Simulation summary

formula; symmetry; case; theory; frequency below which heat is carried (50%) [cm-1]; frequency below which heat is carried (90%) [cm-1]
Na2TiF6; P321; at 300 K; DFT (r2SCAN); 36; 166